Q: What does r2SCAN give for KFe3GeO7 (space group P3)?
A: The enthalpy of formation is -1.8 eV/atom.

Task: estimate the r2SCAN result for cesium magnesium palladium bromide (Cs₂MgPdBr₆) (space group Fm3̄m, cubic).
Answer: net magnetic moment μ 0.0 Bohr magnetons per atom

Task: estimate the PBE result for K2HfF6 (space group Cmcm).
Answer: net magnetic moment μ 0.0 Bohr magnetons per atom

Task: estimate the PBE result for ScReGa (space group P4/nmm).
Answer: net magnetic moment μ 0.0 Bohr magnetons per atom

Task: estimate the r2SCAN result for Ga₁₀Pb₃GeO₂₀ (space group C2/m, monoclinic).
Answer: enthalpy of formation -1.9 eV/atom

Q: What does PBE give for YMgCu (space group P-62m)?
A: The enthalpy of formation is -0.2 eV/atom.

Q: What does PBE+U give for Cd2MnUO6 (space group C2/c)?
A: The calculated minimum direct band gap is 1.46 eV.

Q: What does r2SCAN give for Na3Cr2H9 (space group R3m)?
A: The calculated energy band gap is 2.8 eV.

Task: estimate the r2SCAN result for cesium gold fluoride (CsAuF₂) (space group I4/mcm, tetragonal).
Answer: atomic volume 23 A^3/atom

Q: What does HSE06 give for charge-disproportionated FeCaO₃?
A: The net magnetic moment μ is 0.8 Bohr magnetons per atom.

Task: estimate the r2SCAN+rVV10 result for cubic perovskite VKF₃.
Answer: largest atomic magnetic moment 2.22 Bohr magnetons, magnetization 0.00 T and ferromagnetic stabilization energy relative to the lowest competing magnetic order -51 meV per magnetic atom

Task: estimate the PBE result for aluminum tantalum oxide (AlTaO₄) (space group C2/m, monoclinic).
Answer: net magnetic moment μ 0.0 Bohr magnetons per atom

Q: What does r2SCAN give for strontium zinc phosphide (SrZn₂P₂) (space group P3̄m1, trigonal)?
A: The crystallographic density D_x is 4.55 g/cm3.

Q: What does r2SCAN give for tantalum niobium manganese carbide (TaNb₂Mn₃C) (space group Fdd2, orthorhombic)?
A: The crystallographic density D_x is 9.08 g/cm3, the decomposition energy ΔE_d (compound minus competing phases) is 6 meV atom⁻¹, the cohesion energy is 5.73 eV/atom and the density of states at the Fermi level is 0.42 per eV per atom.

Task: estimate the HSE06 result for barium aluminum tin hydride (BaAlSnH) (space group P3m1, trigonal).
Answer: net magnetic moment μ 0.0 Bohr magnetons per atom

Q: What does r2SCAN+U give for scandium vanadium fluoride (Sc₂V₃F₁₅) (space group Pmm2, orthorhombic)?
A: The atomic volume is 16 A^3/atom.